Task: estimate the ωB97X-D3(BJ) result for gaseous Ga(OiPr)⁺ (doublet, cation of: isopropoxogallium).
Answer: zero-point energy 2.625 eV